Computed values

| crystal | system | theory | remark | result |
|---|---|---|---|---|
| reaction Ti(N(CH3)2)3(Cp)* → Ti(CH3NCH2)(N(CH3)2)2(Cp)* + H* on Si-terminated TiSi(210) (axes b < c < a) | - | harmonic transition-state theory on RPBE//rev-vdW-DF2 | the barrier may be too low, as DFT didn't follow the whole path | log10 of the backward rate constant in site⁻¹ s⁻¹ at 300 °C and unit coverages 13.1; base-10 logarithm of the reactive sticking coefficient at 300 °C -22.4 |
| gallium nitride (GaN) | nearest-neighbor F_N–Zn_Ga pair, charge 0, spin 1/2, about C1 symmetry, nucleus: N with 4 Ga at 1.94 to 1.96 Å, 1.96 Å from the atom with the most spin, the higher in isotropic coupling's size of 2 such | r2SCAN on HSE06 geometries | this charge is never the stable one; in a test radical the isotropic part was over 25% off the all-electron value | isotropic part of the nitrogen-14 hyperfine tensor 31.4 MHz; dipolar hyperfine coupling T of ¹⁴N (A∥ = A_iso + 2T) 2.94 MHz |
| amorphous In-Ga oxide (In:Ga = 1:1) | In atom (bonded to 5 O; 3.83 Å from the defect) at an O vacancy holding one H (charge -1; as H on metal; the missing O was bonded to 4 In; nearest metals In at 2.0 Å, In at 2.1 Å, In at 2.3 Å, In at 2.4 Å and In at 3.8 Å) | HSE06 on r2SCAN geometries | such values missed their lab check, which had only other elements; a learned potential made the glass; it may ionize in a larger cell; metals trap two of the electrons, and in HSE06 such forms are almost never as stable as charge +1 | ¹¹⁵In quadrupolar coupling constant C_Q -172 MHz |
| pristine (001) facet of C54-type TiSi₂ | Mo atom (in C6MoO5; bonded to 6 C) of reacted Mo(CO)6 (split into C6MoO5 (on Si and Ti) and O (on Si and Ti)), 0.64 nm⁻² coverage | r2SCAN ΔSCF on r2SCAN+rVV10 geometries | not checked against measurements; the thin slab distorts; the surface is metastable, as it has a lower form; other products may be lower; less sure for a transition metal in a compound | Mo 3d5/2 core-level shift vs. Mo bonded to 6 C in gaseous molybdenum hexacarbonyl (adsorbate-free surface work function added) -2.82 eV; initial-state part of the Mo 3d5/2 shift (relative to Mo bonded to 6 C in gaseous hexacarbonylmolybdenum, after adding the adsorbate-free surface's work function) -0.82 eV; final-state (screening) part of the Mo 3d5/2 shift (relative to Mo bonded to 6 C in gaseous hexacarbonylmolybdenum, after adding the adsorbate-free surface's work function) -2.00 eV |